D022 tantalum trialuminide [I4/mmm], +2% uniaxial strain along [001], other dimensions held; DFT (PBE) (remark: without LO-TO splitting); top optical phonon 345 cm-1